Within r2SCAN+rVV10, AgTcO4F in P-1, #2 is found to have a separation of the two highest valence bands in the VBM spin channel of 0.05 eV.
TlPdTc2O8 in P-1, #2 was studied in DFT-r2SCAN, where its separation of the two highest valence bands in the VBM spin channel equals 0.66 eV.
TlFe2AuCl8 in P-1, #2 was studied in r2SCAN+U+rVV10, where its separation of the two highest valence bands in the VBM spin channel equals 0.03 eV.
SrTiOsO6 in C2, #5 was studied in DFT-r2SCAN, where its separation of the two highest valence bands in the VBM spin channel equals 0.19 eV.